When Rh-site Ge impurity at the edge dislocation (b = 1/2⟨110⟩) in Rh (Fm-3m, No. 225) (1/2⟨110⟩(111) slip system, dislocation line along ⟨112⟩, one defect every 9.3 Å along the dislocation) is calculated with PBEsol, the shortest bond length of Ge at the dislocation core is 2.48 Å, the Löwdin atomic charge of Ge at the dislocation core is -0.35 e, the separation between the most favourable binding site and the centre of the dislocation core is 3.8 Å and the excess Voronoi volume of its most stable site in the clean dislocation core is -2.2 %.
We ran r2SCAN on Ge_Si at the C-core 30° Shockley partial in the basal plane of SiC (P63mc, No. 186) (4H polytype, Burgers vector 1/3⟨1-100⟩, line along ⟨11-20⟩, glide plane (0001), core structure: glide set, with its core atoms paired along the line, one defect per 12.3 Å of line) and found that its d_min(Ge–X) in bulk, X = any neighboring atom, charge state 0 is 1.95 Å, its Löwdin charge of Ge in the bulk, charge state 0 is 0.89 e and its bulk defect relaxation volume (q = 0) is 3.0 Å³.
When an extra Ge atom in amorphous SiOₓ with x = 1.5 (charge 0, mean over cells' lowest sites) is calculated with r2SCAN (remark: this method missed its lab check; the glass is a bond-switching model), the nearest-neighbour distance from Ge is 2.30 Å.